Simulation summary

Calculations on substitutional Mg in diamond (C) (net spin 2 μB at charge 0 and 1 μB at charge -1) with r2SCAN (remark: such values missed their lab check) yield a Franck–Condon shift dFC in charge state 0, from the geometry of charge state -1 of 0.04 eV, a Huang-Rhys parameter for charge state 0, from the relaxed geometry of charge state -1 of 0.48, an effective mode energy in charge state 0, one-dimensional 0/-1 configuration coordinate of 77 meV, a Franck–Condon shift dFC in charge state -1, from the geometry of charge state 0 of 0.07 eV, a Huang-Rhys parameter for charge state -1, from the relaxed geometry of charge state 0 of 0.86 and an effective mode energy in charge state -1, one-dimensional 0/-1 configuration coordinate of 82 meV.

Calculations on Si on La's site in hexagonal La2O3 (P-3m1) (net spin 1 μB at charge 0 and 0 μB at charge -1, in a metastable form at charge -1) with r2SCAN (remark: one charge is never the lowest (negative U); depends on the cell's size; from an extrapolated curve; such values missed their lab check) yield a Franck–Condon shift dFC in charge state -1, from the geometry of charge state 0 of 0.58 eV and a Huang-Rhys parameter for charge state -1, from the relaxed geometry of charge state 0 of 18.

With DD-r2SCAN, we obtain for Al at the Si position next to C at the Si position in beta-Si3N4 (net spin 0 μB at charge -1 and 1 μB at charge -2) (remark: the pair isn't bound at some charges; such values missed their lab check) a Franck–Condon shift dFC in charge state -1, from the geometry of charge state -2 of 1.24 eV, a Huang-Rhys parameter for charge state -1, from the relaxed geometry of charge state -2 of 18, an effective mode energy in charge state -1, one-dimensional -1/-2 configuration coordinate of 64 meV, an effective mode energy in charge state -2, one-dimensional -1/-2 configuration coordinate of 42 meV and a luminescence band width at 0 K for capture of a hole by the defect with charge -2 of 0.44 eV.

Calculations on Cl at the C position next to a Si vacancy in 4H-SiC (on the hexagonal site of C and the quasi-cubic site of Si, net spin 2 μB at charge +1 and 1 μB at charge 0) with DD-r2SCAN (remark: the spin is unsure; such values missed their lab check) yield a Franck–Condon shift dFC in charge state +1, from the geometry of charge state 0 of 0.35 eV, a Huang-Rhys parameter for charge state +1, from the relaxed geometry of charge state 0 of 5.1, an effective mode energy in charge state +1, one-dimensional +1/0 configuration coordinate of 58 meV, a Franck–Condon shift dFC in charge state 0, from the geometry of charge state +1 of 0.35 eV, a Huang-Rhys parameter for charge state 0, from the relaxed geometry of charge state +1 of 5.0 and an effective mode energy in charge state 0, one-dimensional +1/0 configuration coordinate of 61 meV.

Calculations on Mg at the Ga position next to a Ga vacancy in beta-Ga2O3 (C2/m, monoclinic) (on the Ga site with 4 O neighbours at a mean 1.84 Å and the Ga site with 4 O neighbours at a mean 1.84 Å, net spin 1 μB at charge +1 and 2 μB at charge 0, in a metastable form at charge 0) with r2SCAN (remark: the same atoms are lower as another defect; one charge is never the lowest (negative U); the pair isn't bound at some charges; from an extrapolated curve; such values missed their lab check) yield a Franck–Condon shift dFC in charge state +1, from the geometry of charge state 0 of 3.60 eV, a Huang-Rhys parameter for charge state +1, from the relaxed geometry of charge state 0 of 45, a Franck–Condon shift dFC in charge state 0, from the geometry of charge state +1 of 3.61 eV and a Huang-Rhys parameter for charge state 0, from the relaxed geometry of charge state +1 of 110.

With DD-r2SCAN, we obtain for substitutional In next to substitutional Pt in diamond cubic Si (Fd-3m, cubic) (net spin 0 μB at charge +1 and 1 μB at charge 0) (remark: such values missed their lab check) a Franck–Condon shift dFC in charge state +1, from the geometry of charge state 0 of 0.12 eV, a Huang-Rhys parameter for charge state +1, from the relaxed geometry of charge state 0 of 10, an effective mode energy in charge state +1, one-dimensional +1/0 configuration coordinate of 12 meV, a Franck–Condon shift dFC in charge state 0, from the geometry of charge state +1 of 0.13 eV, a Huang-Rhys parameter for charge state 0, from the relaxed geometry of charge state +1 of 11 and an effective mode energy in charge state 0, one-dimensional +1/0 configuration coordinate of 12 meV.

With DD-r2SCAN, we obtain for N on O's site in rhombohedral LaAlO3 (R-3c) (net spin 1 μB at charge +2 and 2 μB at charge +1, in a metastable form at charge +1) (remark: one charge is never the lowest (negative U); from an extrapolated curve; such values missed their lab check) a Franck–Condon shift dFC in charge state +1, from the geometry of charge state +2 of 1.31 eV and a Huang-Rhys parameter for charge state +1, from the relaxed geometry of charge state +2 of 50.

Calculations on As on N's site next to B on Ga's site in wurtzite GaN (P63mc) (net spin 0 μB at charge +2 and 1 μB at charge +1) with HSE06 (remark: such values missed their lab check) yield a Franck–Condon shift dFC in charge state +2, from the geometry of charge state +1 of 0.74 eV and a Franck–Condon shift dFC in charge state +1, from the geometry of charge state +2 of 1.97 eV.

Calculations on Si at the Al position next to a N vacancy in wurtzite AlN (net spin 0 μB at charge 0 and 1 μB at charge -1) with HSE06 (remark: such values missed their lab check) yield a Franck–Condon shift dFC in charge state 0, from the geometry of charge state -1 of 0.81 eV, a Huang-Rhys parameter for charge state 0, from the relaxed geometry of charge state -1 of 15, an effective mode energy in charge state 0, one-dimensional 0/-1 configuration coordinate of 45 meV, a Franck–Condon shift dFC in charge state -1, from the geometry of charge state 0 of 0.79 eV, a Huang-Rhys parameter for charge state -1, from the relaxed geometry of charge state 0 of 14 and an effective mode energy in charge state -1, one-dimensional 0/-1 configuration coordinate of 47 meV.

Calculations on Al at the Zr position next to the H interstitial in HfZrO4 (Pc, monoclinic) (net spin 1 μB at charge +1 and 0 μB at charge 0) with DD-r2SCAN (remark: the same atoms are lower as another defect; from an extrapolated curve; such values missed their lab check) yield a Franck–Condon shift dFC in charge state +1, from the geometry of charge state 0 of 1.29 eV and a Huang-Rhys parameter for charge state +1, from the relaxed geometry of charge state 0 of 36.

With HSE06, we obtain for Cu at the B position in cubic BAs (net spin 1 μB at charge -1 and 0 μB at charge -2) (remark: such values missed their lab check) a Franck–Condon shift dFC in charge state -1, from the geometry of charge state -2 of 0.11 eV, a Huang-Rhys parameter for charge state -1, from the relaxed geometry of charge state -2 of 4.7, an effective mode energy in charge state -1, one-dimensional -1/-2 configuration coordinate of 23 meV, a Franck–Condon shift dFC in charge state -2, from the geometry of charge state -1 of 0.11 eV, a Huang-Rhys parameter for charge state -2, from the relaxed geometry of charge state -1 of 4.7 and an effective mode energy in charge state -2, one-dimensional -1/-2 configuration coordinate of 23 meV.

Calculations on vanadium at the Hf position in zircon-type HfSiO4 (net spin 2 μB at charge -1 and 3 μB at charge -2) with DD-r2SCAN (remark: such values missed their lab check) yield a Franck–Condon shift dFC in charge state -1, from the geometry of charge state -2 of 1.22 eV, a Huang-Rhys parameter for charge state -1, from the relaxed geometry of charge state -2 of 26, an effective mode energy in charge state -1, one-dimensional -1/-2 configuration coordinate of 40 meV, a Franck–Condon shift dFC in charge state -2, from the geometry of charge state -1 of 1.38 eV, a Huang-Rhys parameter for charge state -2, from the relaxed geometry of charge state -1 of 32 and an effective mode energy in charge state -2, one-dimensional -1/-2 configuration coordinate of 37 meV.

With DD-r2SCAN, we obtain for Ag at the Zr position in monoclinic ZrO2 (P2_1/c, monoclinic) (net spin 1 μB at charge -2 and 0 μB at charge -3) (remark: such values missed their lab check) a Franck–Condon shift dFC in charge state -2, from the geometry of charge state -3 of 1.13 eV, a Huang-Rhys parameter for charge state -2, from the relaxed geometry of charge state -3 of 46, an effective mode energy in charge state -2, one-dimensional -2/-3 configuration coordinate of 20 meV, a Franck–Condon shift dFC in charge state -3, from the geometry of charge state -2 of 1.28 eV, a Huang-Rhys parameter for charge state -3, from the relaxed geometry of charge state -2 of 54 and an effective mode energy in charge state -3, one-dimensional -2/-3 configuration coordinate of 20 meV.

Calculations on Sn at the Al position in α-Al2O3 (net spin 1 μB at charge 0 and 0 μB at charge -1) with DD-r2SCAN (remark: one charge is never the lowest (negative U); such values missed their lab check) yield a Franck–Condon shift dFC in charge state 0, from the geometry of charge state -1 of 1.62 eV, a Huang-Rhys parameter for charge state 0, from the relaxed geometry of charge state -1 of 31, an effective mode energy in charge state 0, one-dimensional 0/-1 configuration coordinate of 45 meV, a Franck–Condon shift dFC in charge state -1, from the geometry of charge state 0 of 1.68 eV, a Huang-Rhys parameter for charge state -1, from the relaxed geometry of charge state 0 of 34 and an effective mode energy in charge state -1, one-dimensional 0/-1 configuration coordinate of 43 meV.

With HSE06, we obtain for a Si vacancy next to the H interstitial in alpha-quartz SiO2 (P3_221, trigonal) (net spin 1 μB at charge 0 and 0 μB at charge -1, in a metastable form at charge -1) (remark: such values missed their lab check) a Franck–Condon shift dFC in charge state 0, from the geometry of charge state -1 of 2.18 eV, a Huang-Rhys parameter for charge state 0, from the relaxed geometry of charge state -1 of 54, an effective mode energy in charge state 0, one-dimensional 0/-1 configuration coordinate of 36 meV, a Franck–Condon shift dFC in charge state -1, from the geometry of charge state 0 of 2.21 eV, a Huang-Rhys parameter for charge state -1, from the relaxed geometry of charge state 0 of 33 and an effective mode energy in charge state -1, one-dimensional 0/-1 configuration coordinate of 62 meV.